First-principles data

formula	system	method	remark	result
gaseous Zr(O)H	name: hydridooxozirconium	G0W0@ωB97X-D3(BJ)//ωB97X-D3(BJ)	not checked against measurements	binding energy of occupied level 7, counted from the highest, with levels of like energy grouped 37.7 eV
gaseous GeMe3(NCO)	name: (isocyanato)trimethylgermane	G0W0@ωB97X-D3(BJ)//ωB97X-D3(BJ)	-	binding energy of occupied level 7, counted from the highest, with levels of like energy grouped 15.3 eV; binding energy of occupied level 8, counted from the highest, with levels of like energy grouped 16.7 eV; binding energy of occupied level 9, counted from the highest, with levels of like energy grouped 18.7 eV
gaseous IrCp(CO)(N2)	name: carbonyl(cyclopentadienyl)(dinitrogen)iridium	G0W0@ωB97X-D3(BJ)//ωB97X-D3(BJ)	not checked against measurements	binding energy of occupied level 7, counted from the highest, with levels of like energy grouped 13.7 eV; binding energy of occupied level 8, counted from the highest, with levels of like energy grouped 14.1 eV; binding energy of occupied level 9, counted from the highest, with levels of like energy grouped 14.6 eV; binding energy of occupied level 10, counted from the highest, with levels of like energy grouped 14.9 eV; binding energy of occupied level 11, counted from the highest, with levels of like energy grouped 15.6 eV; binding energy of occupied level 12, counted from the highest, with levels of like energy grouped 15.8 eV
gaseous Lu(OH)2	name: dihydroxolutetium	G0W0@ωB97X-D3(BJ)//ωB97X-D3(BJ)	not checked against measurements	binding energy of occupied level 7, counted from the highest, with levels of like energy grouped 16.0 eV; binding energy of occupied level 8, counted from the highest, with levels of like energy grouped 16.6 eV; binding energy of occupied level 9, counted from the highest, with levels of like energy grouped 29.1 eV; binding energy of occupied level 10, counted from the highest, with levels of like energy grouped 36.1 eV
gaseous MoF3Cl2	name: dichlorotrifluoromolybdenum	G0W0@ωB97X-D3(BJ)//ωB97X-D3(BJ)	not checked against measurements	binding energy of occupied level 7, counted from the highest, with levels of like energy grouped 13.8 eV; binding energy of occupied level 8, counted from the highest, with levels of like energy grouped 14.6 eV; binding energy of occupied level 9, counted from the highest, with levels of like energy grouped 14.7 eV; binding energy of occupied level 10, counted from the highest, with levels of like energy grouped 15.2 eV; binding energy of occupied level 11, counted from the highest, with levels of like energy grouped 15.7 eV; binding energy of occupied level 12, counted from the highest, with levels of like energy grouped 16.3 eV
gaseous Ni(CO)3(CNMe)	name: tricarbonyl(methyl isocyanide)nickel	G0W0@ωB97X-D3(BJ)//ωB97X-D3(BJ)	not checked against measurements	binding energy of occupied level 7, counted from the highest, with levels of like energy grouped 16.0 eV; binding energy of occupied level 8, counted from the highest, with levels of like energy grouped 16.8 eV; binding energy of occupied level 9, counted from the highest, with levels of like energy grouped 18.5 eV; binding energy of occupied level 10, counted from the highest, with levels of like energy grouped 18.9 eV; binding energy of occupied level 11, counted from the highest, with levels of like energy grouped 18.9 eV; binding energy of occupied level 12, counted from the highest, with levels of like energy grouped 25.3 eV
gaseous Mo(CO)4(OH2)	name: aquatetracarbonylmolybdenum	G0W0@ωB97X-D3(BJ)//ωB97X-D3(BJ)	not checked against measurements	binding energy of occupied level 7, counted from the highest, with levels of like energy grouped 14.7 eV; binding energy of occupied level 8, counted from the highest, with levels of like energy grouped 14.9 eV; binding energy of occupied level 9, counted from the highest, with levels of like energy grouped 15.4 eV; binding energy of occupied level 10, counted from the highest, with levels of like energy grouped 17.4 eV; binding energy of occupied level 11, counted from the highest, with levels of like energy grouped 17.7 eV; binding energy of occupied level 12, counted from the highest, with levels of like energy grouped 18.3 eV
gaseous Y(MeCp)3	name: tris(methylcyclopentadienyl)yttrium	G0W0@ωB97X-D3(BJ)//ωB97X-D3(BJ)	not checked against measurements	binding energy of occupied level 7, counted from the highest, with levels of like energy grouped 13.0 eV; binding energy of occupied level 8, counted from the highest, with levels of like energy grouped 13.1 eV; binding energy of occupied level 9, counted from the highest, with levels of like energy grouped 13.3 eV; binding energy of occupied level 10, counted from the highest, with levels of like energy grouped 14.5 eV; binding energy of occupied level 11, counted from the highest, with levels of like energy grouped 16.4 eV; binding energy of occupied level 12, counted from the highest, with levels of like energy grouped 17.2 eV
gaseous Y(vinyl)Cl2	name: dichloro(vinyl)yttrium	G0W0@ωB97X-D3(BJ)//ωB97X-D3(BJ)	not checked against measurements	binding energy of occupied level 7, counted from the highest, with levels of like energy grouped 14.7 eV; binding energy of occupied level 8, counted from the highest, with levels of like energy grouped 16.5 eV; binding energy of occupied level 9, counted from the highest, with levels of like energy grouped 19.6 eV; binding energy of occupied level 10, counted from the highest, with levels of like energy grouped 23.6 eV; binding energy of occupied level 11, counted from the highest, with levels of like energy grouped 23.8 eV; binding energy of occupied level 12, counted from the highest, with levels of like energy grouped 24.7 eV
gaseous CClI2	name: chlorodiiodomethyl radical	G0W0@ωB97X-D3(BJ)//ωB97X-D3(BJ)	not checked against measurements	binding energy of occupied level 7, counted from the highest, with levels of like energy grouped 11.5 eV; binding energy of occupied level 8, counted from the highest, with levels of like energy grouped 13.3 eV; binding energy of occupied level 9, counted from the highest, with levels of like energy grouped 14.2 eV; binding energy of occupied level 10, counted from the highest, with levels of like energy grouped 14.4 eV; binding energy of occupied level 11, counted from the highest, with levels of like energy grouped 14.6 eV; binding energy of occupied level 12, counted from the highest, with levels of like energy grouped 14.7 eV
gaseous IrCp(CO)(OH2)	name: aqua(carbonyl)(cyclopentadienyl)iridium	G0W0@ωB97X-D3(BJ)//ωB97X-D3(BJ)	not checked against measurements	binding energy of occupied level 7, counted from the highest, with levels of like energy grouped 13.1 eV; binding energy of occupied level 8, counted from the highest, with levels of like energy grouped 13.7 eV; binding energy of occupied level 9, counted from the highest, with levels of like energy grouped 14.0 eV; binding energy of occupied level 10, counted from the highest, with levels of like energy grouped 14.1 eV; binding energy of occupied level 11, counted from the highest, with levels of like energy grouped 14.7 eV; binding energy of occupied level 12, counted from the highest, with levels of like energy grouped 15.2 eV
gaseous Si(nBu)Cl3	name: butyltrichlorosilane	G0W0@ωB97X-D3(BJ)//ωB97X-D3(BJ)	-	binding energy of occupied level 7, counted from the highest, with levels of like energy grouped 13.2 eV; binding energy of occupied level 8, counted from the highest, with levels of like energy grouped 13.6 eV; binding energy of occupied level 9, counted from the highest, with levels of like energy grouped 14.5 eV; binding energy of occupied level 10, counted from the highest, with levels of like energy grouped 14.6 eV; binding energy of occupied level 11, counted from the highest, with levels of like energy grouped 15.2 eV; binding energy of occupied level 12, counted from the highest, with levels of like energy grouped 15.3 eV
gaseous Ta(NtBu)(NH2)3	name: triamido(tert-butylimido)tantalum	G0W0@ωB97X-D3(BJ)//ωB97X-D3(BJ)	not checked against measurements	binding energy of occupied level 7, counted from the highest, with levels of like energy grouped 13.0 eV; binding energy of occupied level 8, counted from the highest, with levels of like energy grouped 13.6 eV; binding energy of occupied level 9, counted from the highest, with levels of like energy grouped 13.6 eV; binding energy of occupied level 10, counted from the highest, with levels of like energy grouped 14.9 eV; binding energy of occupied level 11, counted from the highest, with levels of like energy grouped 15.0 eV; binding energy of occupied level 12, counted from the highest, with levels of like energy grouped 16.0 eV
gaseous MoCl4(thf)2	name: tetrachlorobis(tetrahydrofuran)molybdenum	G0W0@ωB97X-D3(BJ)//ωB97X-D3(BJ)	not checked against measurements	binding energy of occupied level 7, counted from the highest, with levels of like energy grouped 10.6 eV; binding energy of occupied level 8, counted from the highest, with levels of like energy grouped 10.6 eV; binding energy of occupied level 9, counted from the highest, with levels of like energy grouped 10.8 eV; binding energy of occupied level 10, counted from the highest, with levels of like energy grouped 11.1 eV; binding energy of occupied level 11, counted from the highest, with levels of like energy grouped 11.3 eV; binding energy of occupied level 12, counted from the highest, with levels of like energy grouped 11.7 eV
gaseous Cr(CO)4(NCMe)	name: (acetonitrile)tetracarbonylchromium	G0W0@ωB97X-D3(BJ)//ωB97X-D3(BJ)	not checked against measurements	binding energy of occupied level 7, counted from the highest, with levels of like energy grouped 13.9 eV; binding energy of occupied level 8, counted from the highest, with levels of like energy grouped 14.3 eV; binding energy of occupied level 9, counted from the highest, with levels of like energy grouped 14.7 eV; binding energy of occupied level 10, counted from the highest, with levels of like energy grouped 15.2 eV; binding energy of occupied level 11, counted from the highest, with levels of like energy grouped 16.2 eV; binding energy of occupied level 12, counted from the highest, with levels of like energy grouped 17.0 eV
gaseous Mo(NtBu)(NMe2)2	name: (tert-butylimido)bis(dimethylamido)molybdenum	G0W0@ωB97X-D3(BJ)//ωB97X-D3(BJ)	not checked against measurements; a ground state's spin is unsure	binding energy of occupied level 7, counted from the highest, with levels of like energy grouped 12.1 eV; binding energy of occupied level 8, counted from the highest, with levels of like energy grouped 12.1 eV; binding energy of occupied level 9, counted from the highest, with levels of like energy grouped 12.4 eV; binding energy of occupied level 10, counted from the highest, with levels of like energy grouped 12.9 eV; binding energy of occupied level 11, counted from the highest, with levels of like energy grouped 13.0 eV; binding energy of occupied level 12, counted from the highest, with levels of like energy grouped 13.3 eV